r2SCAN predicts that rhombohedral AcHf2N4Pa [R-3m] has a shear modulus of 131 GPa and a tensile modulus of 323 GPa.
r2SCAN predicts that Li2Mg3SnP4 [I-42m] (no spin) has an average volume per atom of 21.1 Å^3/atom.
HSE06 predicts that Al8P2S9 [C2] has a computed smallest direct gap of 2.82 eV, a density ρ of 2.26 g/cc and a formation energy ΔE_cp relative to the most competing phases of 41 meV/atom.
r2SCAN gives monoclinic Al6Co8LuY9 [Pm] a formation energy per atom of -0.24 eV per atom.
r2SCAN+rVV10 predicts that triclinic ordered Sn0.5Ge0.5F3 [P1] has an average volume per atom of 12.8 Å^3/atom.
r2SCAN gives Hf2Zr7N10 [R-3m] a formation energy per atom of -1.85 eV per atom.
r2SCAN predicts that WP3 [Pnma] has a shear modulus of 110 GPa and a tensile modulus of 270 GPa.
r2SCAN gives hexagonal AuGaZr [P63mc] a density ρ of 10.66 g/cc, a formation energy ΔE_cp relative to the most competing phases of -46 meV/atom, a cohesive energy per atom of 4.67 eV per atom and a total density of states (TDOS) at E_F of 0.30 per eV per atom.
HSE06 gives rhombohedral Al3CrO6 [R3] a computed E_gap of 5.63 eV.
r2SCAN predicts that monoclinic B3Mn [C2/m] has a bulk modulus B of 194 GPa.
r2SCAN predicts that orthorhombic As2La3Se [Immm] has a density ρ of 6.10 g/cc, a formation energy ΔE_cp relative to the most competing phases of -5 meV/atom, a cohesive energy per atom of 5.38 eV per atom and a total density of states (TDOS) at E_F of 0.31 per eV per atom.
r2SCAN+rVV10 predicts that tetragonal KMgNaSe4Sn [P422] has a bulk modulus B of 28 GPa.
HSE06+D3 gives rhombohedral ordered Ge0.1Si0.9 [R3m] a formation energy per atom of 0.02 eV per atom.
r2SCAN gives monoclinic O3SiZn pyroxene a density ρ of 4.24 g/cc, a formation energy ΔE_cp relative to the most competing phases of 27 meV/atom and a cohesive energy per atom of 5.37 eV per atom. In the lab, O3SiZn (amorphous) shows a density of 3.86 g/cm³ (glass).
r2SCAN predicts that CuTiRuO6 [Pna21] has a formation energy per atom of -1.65 eV per atom.
r2SCAN predicts that trigonal Pt3RhSb4(10-10) [P-3m1] has a specific surface energy of 0.70 J/m2.
r2SCAN+U gives triclinic Al2Ni7O10 [P-1] a highest magnetic moment on any atom of 1.66 μB, a saturation magnetic polarisation J_s of 0.40 T and an E(lowest non-FM order) − E(FM) of -63 meV per magnetic atom.
r2SCAN+rVV10 predicts that hexagonal LiPSn(10-11) [P63mc] (remark: may be polar) has a specific surface energy of 0.69 J/m2.
r2SCAN predicts that trigonal O2PZr2 [P-3m1] has an average volume per atom of 14.2 Å^3/atom.
r2SCAN+U gives rhombohedral Ba3Mo2O9 [R-3c] a static relative permittivity of 17.8.
r2SCAN gives the (221) surface of Zr2N [P42/mnm] a specific surface energy of 2.23 J/m2.
r2SCAN predicts that NiCu3Al4 [R-3m] has a density ρ of 5.91 g/cc, a formation energy ΔE_cp relative to the most competing phases of 40 meV/atom, a cohesive energy per atom of 4.17 eV per atom and a total density of states (TDOS) at E_F of 0.17 per eV per atom.
r2SCAN gives orthorhombic Au2BaS4Sn [C2221] an average volume per atom of 26.1 Å^3/atom.
r2SCAN predicts that tetragonal Au3Ga4K(001) [P4/mmm] (alternate slab termination) has a specific surface energy of 0.56 J/m2.